Computed values

HSEsol gives ZnAlSbTe [Pmm2] an E_f of -0.37 eV/atom.